Calculated properties

Compound & Case & Theory & Remark & P_ind normal to the film (E = 1 MV/cm, softer sense) [μC/cm²] & Volumetric energy storage density (ESD) at 1 MV/cm across the film thickness in the softer bias polarity [J/cm³] \\
\hline
rutile TiO2 with 2 Al for Ti and 1 O vacancy in 8 formula units & lowest arrangement found, (110) film at -1% biaxial strain, space group Cm, the ideal rutile cell's axes a ≤ b, single domain at 0 K and fixed strain & PBEsol & the same calculation in r2SCAN+rVV10 missed its lab check; the cell is polar, so this may be a frozen ferroelectric's response; r2SCAN+rVV10 missed a lab check of how strain shifts anatase's soft mode; undoped rutile TiO2 comes out much too soft & 2.26 & 1.13 \\
TiO2 in the rutile structure with Al on 2 of the Ti sites and 1 O site left vacant in 8 formula units & lowest arrangement found, (101) film strained 50% of the way to the lattice of IrO2, space group P1, the ideal rutile cell's axes, single domain at 0 K and fixed strain & LDA & the same calculation in r2SCAN+rVV10 missed its lab check; r2SCAN+rVV10 missed a lab check of how strain shifts anatase's soft mode; undoped rutile TiO2 comes out much too soft & 5.19 & 2.59 \\
TiO2 in the rutile structure with Ga on 2 of the Ti sites and 1 O site left vacant in 8 formula units & coherent (110) epitaxy on IrO2, most stable of the configurations tested, P1, ideal rutile setting with a ≤ b, single-domain state at 0 K, strain held fixed & PBEsol & the same calculation in r2SCAN+rVV10 missed its lab check; for one orientation of the dopants; the cell is polar, so this may be a frozen ferroelectric's response; r2SCAN+rVV10 missed a lab check of how strain shifts anatase's soft mode; undoped rutile TiO2 comes out much too soft & 9.37 & 5.28 \\
rutile phase of TiO2 & (101) film strained 50% of the way to the lattice of SnO2, space group P1, the ideal rutile cell's axes, single domain at 0 K and fixed strain & r2SCAN+rVV10 with PBEsol's Born charges and ε∞ & this method missed its lab check; its symmetry isn't settled; r2SCAN+rVV10 missed a lab check of how strain shifts anatase's soft mode; undoped rutile TiO2 comes out much too soft & 30.16 & 15.54 \\
TiO2 in the rutile structure with Al on 2 of the Ti sites and 1 O site left vacant in 8 formula units & minimum-energy configuration among those tried, (001) film with in-plane lattice fixed to RuO2, SG Cm, ideal rutile axes a ≤ b, one domain, 0 K, constant strain & PBEsol & the same calculation in r2SCAN+rVV10 missed its lab check; r2SCAN+rVV10 missed a lab check of how strain shifts anatase's soft mode; undoped rutile TiO2 comes out much too soft & 6.58 & 3.30 \\
B1 MgO with 4 substitutional Be on the Mg sublattice per 16-formula-unit supercell & one quasi-random cell, (111) film at -2% biaxial strain, space group P1, pseudocubic axes a ≤ b ≤ c, single domain at 0 K and fixed strain & r2SCAN+rVV10 with PBEsol's Born charges and ε∞ & not checked against measurements; for one orientation of the dopants; r2SCAN+rVV10 missed a lab check of how strain shifts anatase's soft mode; r2SCAN+rVV10 misses the rise in permittivity seen in real (Be,Mg)O films & 0.79 & 0.40 \\
Ge-substituted rutile TiO2 (1 Ge_Ti per 8-f.u. cell) & fully strained epitaxial (101) film on MoO2, P1 phase, ideal rutile axes, monodomain, T = 0 K, fixed strain & LDA & the same calculation in r2SCAN+rVV10 missed its lab check; the cell is polar, so this may be a frozen ferroelectric's response; r2SCAN+rVV10 missed a lab check of how strain shifts anatase's soft mode; undoped rutile TiO2 comes out much too soft & 9.81 & 4.98 \\
perovskite cell of 4 SrTiO3 units with 1 of its titanium atoms replaced by zirconium & (111) film clamped to the lattice of SrRuO3, space group P1, pseudocubic axes a ≤ b ≤ c, single domain at 0 K and fixed strain & r2SCAN+rVV10 with PBEsol's Born charges and ε∞ & this method missed its lab check; for one orientation of the dopants; seems to include a switch that may be irreversible; the cell is polar, so this may be a frozen ferroelectric's response; r2SCAN+rVV10 missed a lab check of how strain shifts anatase's soft mode; omits the quantum motion that keeps real SrTiO3 non-polar & 16.77 & 3.43 \\
rutile TiO2 with 2 Ga for Ti and 1 O vacancy in 8 formula units & lowest arrangement found, (101) film clamped to the lattice of RuO2, space group P1, the ideal rutile cell's axes, single domain at 0 K and fixed strain & PBEsol & the same calculation in r2SCAN+rVV10 missed its lab check; for one orientation of the dopants; r2SCAN+rVV10 missed a lab check of how strain shifts anatase's soft mode; undoped rutile TiO2 comes out much too soft & 8.24 & 4.23 \\
B1 MgO with 1 substitutional Be on the Mg sublattice per 16-formula-unit supercell & (001) film at +2% biaxial strain, space group Cm, pseudocubic axes a ≤ b, single domain at 0 K and fixed strain & LDA & not checked against measurements; r2SCAN+rVV10 missed a lab check of how strain shifts anatase's soft mode; r2SCAN+rVV10 misses the rise in permittivity seen in real (Be,Mg)O films & 0.69 & 0.35 \\
SrTiO3-based perovskite alloy with 1 La on the Sr sublattice and 1 Al on the Ti sublattice per 4 formula units & lowest-energy site configuration examined, film of (001) orientation biaxially strained to +1%, P1 space group, pseudocubic axes with b ≥ a, single domain at 0 K with the lattice held fixed & PBEsol & the same calculation in r2SCAN+rVV10 missed its lab check; for one orientation of the dopants; the cell is polar, so this may be a frozen ferroelectric's response; r2SCAN+rVV10 missed a lab check of how strain shifts anatase's soft mode; omits the quantum motion that keeps real SrTiO3 non-polar & 5.56 & 2.77 \\
BaTiO3 in its perovskite form & (111) film at +2% biaxial strain, space group Cm, pseudocubic axes a ≤ b ≤ c, single domain at 0 K and fixed strain & LDA & the same calculation in r2SCAN+rVV10 missed its lab check; the cell is polar, so this may be a frozen ferroelectric's response; r2SCAN+rVV10 missed a lab check of how strain shifts anatase's soft mode & 4.20 & 2.12 \\